First-principles data

DFT (r2SCAN) predicts that the (010) surface of HfTiSi4 (Amm2) (5.4 Å film) has a work function φ of 4.56 eV.
DFT (PBE) predicts that 1H-CaAlSi (11-20) (10.5 Å thin film) has a work function φ of 4.11 eV.
DFT (PBEsol) predicts that a (110)-oriented slab of CoSi2 (film thickness ~9 Å) has a work function φ of 4.93 eV.
DFT-LDA predicts that FeB-type TiSi (001) (5.0 Å thin film) has a work function φ of 4.52 eV.
vdW-DF predicts that a (0001) film of Ni2In3 (about 10 Å thick) has a work function φ of 4.02 eV.
DFT (r2SCAN) gives NiW (110) (P4/mmm) (9.4 Å thin film) a work function φ of 4.39 eV.
DFT (PBE) predicts that Ba2CuO3 (100) (Immm) (7.6 Å thin film) has a work function φ of 2.06 eV.
PBE+D3 predicts that the (111) surface of delta′-LiAl3 (Pm-3m) (14.0 Å film) has a work function φ of 4.13 eV.
optB86b-vdW gives AuCuSn2 (11-20) (P-3m1) (8.5 Å thin film) a work function φ of 4.67 eV.
DFT (PBEsol) gives HfZr2N3 (010) (C2/m) (4.8 Å thin film) a work function φ of 3.47 eV.
optB88-vdW predicts that an isolated sheet of ZrSnTe4 (P2/m) (layer count 1) has a work function φ of 5.23 eV.
DFT (PBEsol) predicts that the (0001) surface of Rh3Si2 (P-3m1) (5.0 Å film) has a work function φ of 4.57 eV.
DFT (r2SCAN) gives SrCo2As2 (101) (I4/mmm) (7.5 Å thin film) (remark: doubtful) a work function φ of 3.93 eV.
r²SCAN+SOC gives the (101) surface of Th2Al (I4/mcm) (6.7 Å film) a work function φ of 3.18 eV.
DFT (PBE) predicts that substitutional Bi on the Se site (next to 6 Ge) in a sheet of ScGe2SbSe5 (with 20% bismuth) (remark: doubtful) has a work function φ of 4.75 eV.
DFT (PBE) gives Hf3WO8 (010) (Cmmm) (10.4 Å thin film) a work function φ of 3.31 eV.
DFT (PBEsol) gives MgNi2Ga (110) (Fm-3m) (4.1 Å thin film) a work function φ of 3.85 eV.
DFT (PBEsol) gives the (100) surface of AgCu2Sn (P21/m) (10.0 Å film) a work function φ of 4.39 eV.
DFT (PBEsol) gives ScTaMnCo (110) (P4mm) (10.8 Å thin film) (remark: doubtful) a work function φ of 4.23 eV.
optB88-vdW gives BaSi2 (11-20) (P6/mmm) (10.2 Å thin film) a work function φ of 3.27 eV.
hybrid DFT (HSE06) gives a sheet of CuHFCl (R3m) (2 layers) (remark: doubtful: the step to a band edge, which was taken from another method's bands, may not hold here) a work function φ of 10.15 eV.
DFT (PBEsol) gives Hf2S (10-10) (P6_3/mmc) (11.7 Å thin film) a work function φ of 3.98 eV.
DFT (PBE) predicts that HfNbN2 (11-20) (P-6m2) (9.1 Å thin film) has a work function φ of 3.99 eV.
r²SCAN+SOC predicts that HfZrCu (100) (I4mm) (9.5 Å thin film) has a work function φ of 3.62 eV.
DFT (PBEsol) gives Nb2CrMnP2 (100) (Pmn2_1) (3.5 Å thin film) a work function φ of 4.24 eV.
DFT-LDA gives MgAlB4 (100) (Immm) (9.1 Å thin film) a work function φ of 4.85 eV.
DFT (r2SCAN) gives the (001) surface of In (I4/mmm) (11.4 Å film) a work function φ of 3.99 eV. As measured, In (tetragonal, In type, I4/mmm) has a work function of 4.08 eV.
DFT (r2SCAN) predicts that ZrTi2N3 (10-10) (P-3m1) (5.3 Å thin film) has a work function φ of 4.10 eV.
RPBE predicts that a (100)-oriented slab of TiNiSi2 (ca. 8 Å thick, in the ordered crystal's own setting, outermost Ti sites occupied by Nb) has a work function φ of 4.25 eV.
DFT-LDA predicts that ordered W0.6Mo0.4 (100) (C2/m) (19.5 Å thin film) has a work function φ of 4.60 eV.
DFT (PBEsol) predicts that L12 AuAg3 (111) (9.4 Å thin film) has a work function φ of 4.71 eV.
DFT (PBE) predicts that the (100) surface of AuCuSn8 (C222) (13.3 Å film) has a work function φ of 4.18 eV.